Simulation summary

According to HSE06, BiAlHg$_2$O$_6$ (R3) has a heat of formation of -1.07 eV atom⁻¹.
According to MS-B86bl, CsScSSe (R3m) has a heat of formation of -1.63 eV atom⁻¹.
At the r2SCAN level, Lu4TeS5 (Pm) shows a heat of formation of -2.15 eV atom⁻¹.
At the TM level, RuMgAs (P$\bar{6}$2m) shows a heat of formation of -0.41 eV atom⁻¹.
According to PET-OMat-S (machine-learned potential), ZnCu$_2$GeTe$_4$ (I$\bar{4}$2m) has a heat of formation of -0.19 eV atom⁻¹.
According to LDA, Li$_2$NaRbSe$_2$ (P4mm) has a heat of formation of -1.28 eV atom⁻¹.
At the BEEF-vdW level, GaAuS$_2$ (I$\bar{4}$2d) shows a heat of formation of -0.39 eV atom⁻¹.
According to r2SCAN, TiNa$_2$Se$_3$ (Imm2) has a heat of formation of -1.24 eV atom⁻¹.
At the r²SCAN+SOC level, Zn$_2$Pd$_2$MgSr (P$\bar{3}$m1) shows a heat of formation of -0.55 eV atom⁻¹.
According to rev-vdW-DF2, SnCdAgCuSTe$_3$ (P1) (remark: doubtful: it includes the strain energy of another functional's geometry) has a heat of formation of -0.22 eV atom⁻¹.
At the PBEsol level, AlIn$_6$As$_6$Sb (R3m) shows a heat of formation of -0.19 eV atom⁻¹.
At the r2SCAN level, Cs$_2$Ca$_2$SbBi (P4mm) shows a heat of formation of -0.98 eV atom⁻¹.